{"formula": "an isolated pair of neutral Fe and Pd atoms", "case": "lowest electronic state found, relative to the separate atoms", "xc": "scalar-relativistic PBE0", "remark": "not checked against measurements", "interaction energy ΔE_int at 0.7 Å [eV]": 552.7, "interaction energy ΔE_int at 0.8 Å [eV]": 316.4, "interaction energy ΔE_int at 0.9 Å [eV]": 188.9, "interaction energy ΔE_int at 1 Å [eV]": 115.6, "interaction energy ΔE_int at 1.1 Å [eV]": 71.94, "interaction energy ΔE_int at 1.2 Å [eV]": 45.06}
{"formula": "isolated neutral Cr–Ni atom pair", "case": "state: lowest found, energy reference: free atoms", "xc": "scalar-relativistic MP2", "remark": "not checked against measurements; far from CCSD(T), as second order isn't enough", "interaction energy ΔE_int at 1.2 Å [eV]": 18.75}
{"formula": "AlCp adsorbed on Al/Co-terminated CoAl(110)", "xc": "detailed balance with unit sticking on RPBE//rev-vdW-DF2", "remark": "the same calculation in rev-vdW-DF2 missed its lab check on binding energies", "log₁₀ of the desorption rate coefficient in s⁻¹ at 200 °C": -7.5, "log₁₀ of the desorption rate coefficient in s⁻¹ at 300 °C": -3.4, "log₁₀ of the desorption rate coefficient in s⁻¹ at 400 °C": -0.5}
{"formula": "α-silicon nitride", "sg": "P31c, #159", "case": "interstitial P atom (P_{i})", "xc": "DFT-r2SCAN", "distance between P and its nearest neighbor N in the +3 charge state [Å]": 1.84, "distance between P and its nearest neighbor N in the +2 charge state [Å]": 1.81, "distance between P and its nearest neighbor N in the +1 charge state [Å]": 1.86, "distance between P and its nearest neighbor N in the 0 charge state [Å]": 1.86, "distance between P and its nearest neighbor N in the -1 charge state [Å]": 1.90, "distance between P and its nearest neighbor Si in the -3 charge state [Å]": 2.17}
{"formula": "ZrO2 in the antipolar Pbca structure, dual-substituted on the cation sublattice with 12.5% Sc and 12.5% Ta", "case": "σ = 0, single SQS configuration, Zr24Sc4Ta4O64", "xc": "r²SCAN+rVV10", "cell volume normalized per cation site [Å³]": 33.04}
{"formula": "splitting of a free [NbCl5]2 molecule into two separate NbCl5 monomers", "xc": "PBE0-D3(BJ)//ωB97X-D3(BJ)", "remark": "not checked against measurements", "energy required to break the bond at T = 0 K [eV]": 0.57}
{"formula": "monoclinic hafnia", "case": "La incorporated on the Hf sublattice (La_{Hf}), charge +1, spin 1, about C1 symmetry, nucleus: Hf with 7 O at 2.02 to 2.29 Å, 3.92 Å from the atom with the most spin", "xc": "PBEsol on HSE06 geometries", "remark": "a lower, rearranged state exists; the isotropic part lacks core polarization", "A_iso(¹⁷⁷Hf) [MHz]": 0.79, "axial part (A∥ − A_iso)/2 of the ¹⁷⁷Hf hyperfine tensor [MHz]": 1.85}
{"formula": "Rh_ad on Rh/Si-terminated B20-RhSi(100)", "case": "unreconstructed, termination with the lowest surface energy", "xc": "RPBE", "remark": "not checked against measurements", "effective formation energy at 300 °C relative to the stoichiometric bulk crystal [eV]": 1.00}